ScAgS$_2$ in R3m, no. 160 by PET-OMAD-S (machine-learned potential) -> mean atomic volume 20.0 Å³/atom